BaSbP2 (C2/m, #12)
functional: r²SCAN
density: 4.752 g/cm3
⟨d_NN⟩: 2.555 angstrom
unit-cell parameter a: 10.10 angstrom
lattice constant b: 7.818 angstrom
lattice parameter c: 6.179 angstrom
β (conventional cell): 113.2 deg